DFT results

1. barium monosilicide (BaSi) in Cmcm, (001)-oriented surface, 16.4 Å thin film: DFT (LDA) surface energy σ 0.75 J/m²
2. t-hafnia, (100)-oriented surface, 9.0 Å thin film: DFT-r2SCAN (remark: doubtful: it includes the strain energy of another functional's geometry) surface energy σ 1.78 J/m²
3. α-cristobalite silicon dioxide, (001)-oriented surface, 8.8 Å thin film: PET-OMat-S (machine-learned potential) surface energy σ 1.90 J/m² [expt.: SiO2 (phase not stated): mean surface energy = 0.2577 J/m² (powder, filler surface in air, sum of dispersion and polar components, gravimetric wetting measurement)]
4. NbZrCN in P4/mmm, (110) surface, 6.7 Å film: DFT-PBEsol surface energy σ 1.70 J/m²
5. Pd$_3$PtTe$_4$ in P$\bar{3}$m1, (10$\bar{1}$0)-oriented surface, 7.2 Å thin film: DFT-PBEsol surface energy σ 0.51 J/m²
6. K$_2$PtC$_2$ in P$\bar{3}$m1, (11$\bar{2}$0)-oriented surface, 10.2 Å thin film: DFT-r2SCAN surface energy σ 0.43 J/m²
7. Fe$_2$CoO$_3$ in I4/mmm, (001)-oriented surface, 6.3 Å thin film: PET-OMat-S (machine-learned potential) surface energy σ 0.70 J/m²
8. MnP-type palladium monogermanide, (010)-oriented surface, 5.3 Å thin film: DFT-PBE (remark: doubtful: it includes the strain energy of another functional's geometry) surface energy σ 1.11 J/m²
9. rock-salt silver(I) chloride in Fm$\bar{3}$m, (001)-oriented surface, 10.9 Å thin film: DFT (LDA) (remark: doubtful: it includes the strain energy of another functional's geometry) surface energy σ 0.33 J/m²
10. TiNbRu$_2$ in P4/mmm, (110)-oriented surface, 6.5 Å thin film: AM05 (remark: doubtful: it includes the strain energy of another functional's geometry) surface energy σ 2.67 J/m²
11. Fe$_3$Ni in Fm$\bar{3}$m, (110)-oriented surface, 6.0 Å thin film: SevenNet-l3i5 (machine-learned potential) surface energy σ 2.15 J/m²
12. MnCo in P-6m2, (11-20) surface, 8.5 Å film: WC (remark: doubtful: it includes the strain energy of another functional's geometry) surface energy σ 4.17 J/m²